- iPrOH adsorbed on α-cristobalite SiO2(101) with 4.9 single silanols per nm², associative (non-dissociative) adsorption at 0.61 nm⁻²: rev-vdW-DF2//r2SCAN+rVV10 (remark: the same calculation in r2SCAN+rVV10 missed its lab check) adsorption energy (negative if bound) -0.87 eV